First-principles data

1. hydroxylated α-cristobalite SiO<sub>2</sub>(101) with 4.9 single silanols per nm², reaction O-Hf(C5H5)(NMe2)2* + H → O-Hf(C5H5)(NMe2)(NMeCH2)* + H2 (hydrogen abstraction by a radical; following O-H* + HfCp(NMe2)3 → O-Hf(C5H5)(NMe2)2* + HNMe2; the grafted Hf is bonded to one O of the surface), A = 1.63 nm² per surface cell: r2SCAN+rVV10 (remark: not checked against measurements) adsorption energy prior to reaction, negative for binding -0.08 eV, overall reaction energy, from separated reactants to separated products -0.69 eV, energy of the adsorbed products relative to the separated reactants, before desorption -0.74 eV, product desorption energy 0.05 eV
2. clean MgO(100) surface, ligand transfer O* + SF4 → O-SF3* + F*, which hands F to a top Mg atom (originally bonded to 5 O), surface area of 1.41 nm² per cell: rev-vdW-DF2//r2SCAN+rVV10 (remark: not checked against measurements) pre-reaction adsorption energy, negative for a bound state -1.22 eV, energy of reaction, separated reactants to product -0.72 eV, reaction energy from the separated reactants to the product, at the best site found -0.93 eV
3. H-terminated Si(110) except at the reaction site, reaction Si3H8(g) → Si2H5* + SiH3* (dissociative adsorption) at two bonded surface atoms (bare Si and bare Si), A = 1.25 nm² per surface cell: HSE06-D3(BJ)//r2SCAN+rVV10 (remark: not checked against measurements) adsorption energy prior to reaction, negative for binding -0.84 eV, product energy referenced to the separated reactants -2.81 eV
4. clean GaN (10-10), reaction NH3(g) → NH2* + H* (dissociative adsorption; NH2 goes to the Ga atom and H to the N atom) at two bonded surface atoms (bare Ga and bare N), A = 1.32 nm² per surface cell: ωB97M-V//r2SCAN+rVV10 (remark: not checked against measurements) adsorption energy prior to reaction, negative for binding -1.62 eV
5. hydroxylated α-Al<sub>2</sub>O<sub>3</sub>(0001) with 15.3 bridging OH/nm², reaction O-H* + Hf(MeCp)2Me(OMe) → O-Hf(MeCp)2(OMe)* + CH4 (first ligand exchange), A = 1.37 nm² per surface cell: rev-vdW-DF2//r2SCAN+rVV10 (remark: not checked against measurements) adsorption energy prior to reaction, negative for binding -0.84 eV, overall reaction energy, from separated reactants to separated products -1.09 eV, reaction energy for the lowest-energy site found, between separated reactants and separated products -1.75 eV, energy of the adsorbed products relative to the separated reactants, before desorption -1.31 eV, product desorption energy 0.22 eV
6. clean a-HfO<sub>2</sub>, etch step CF3I(g) → CF3 (on 1 Hf and 1 O) + I (on 1 Hf) (CF3I breaking its C-I bond), surface area of 1.19 nm² per cell: r2SCAN+rVV10 (remark: not checked against measurements; one patch of a glass that a learned potential made) pre-reaction adsorption energy, negative for a bound state -0.94 eV, energy of reaction, separated reactants to product -2.23 eV
7. H-covered Si(001)-2×1, reaction Si2H6(g) + H* → SiH3* + SiH4(g) (exchange with a surface group; the molecule's Si atom gives one of its own H atoms to the leaving group, and takes the surface's) at a surface Ge atom next to Si, 2.36 nm² cell: ωB97M-V//r2SCAN+rVV10 with a CCSD(T) cluster correction (remark: not checked against measurements) adsorption energy prior to reaction, negative for binding -0.49 eV, overall reaction energy, from separated reactants to separated products -0.48 eV, energy of the adsorbed products relative to the separated reactants, before desorption -0.69 eV, product desorption energy 0.21 eV
8. hydroxylated rutile SnO2(110), with 4.7 terminal OH and 4.7 bridging OH per nm², reaction O-Sn(NMe2)3* + H2O → O-Sn(NMe2)2(OH)* + HNMe2 (co-reactant's ligand exchange; following O-H* + Sn(NMe2)4 → O-Sn(NMe2)3* + HNMe2; the grafted Sn is bonded to one O and one OH of the surface), 1.29 nm² cell: rev-vdW-DF2//r2SCAN+rVV10 (remark: not checked against measurements; sensitive to the slab's thickness) adsorption energy prior to reaction, negative for binding -0.76 eV, reaction energy for the lowest-energy site found, between separated reactants and separated products -0.43 eV, energy of the adsorbed products relative to the separated reactants, before desorption -0.28 eV